Computed values

formula, symmetry, functional, result
lithium nickel iridium fluoride LiNiIrF6, P4_2nm, r²SCAN+U, in-plane (ab) hole effective mass 13 m_e; effective mass of holes in the c direction 32 m_e
potassium lead uranium chloride KPb2UCl8, P2/m, r²SCAN+U, m*h (8° off [101]) 30 m_e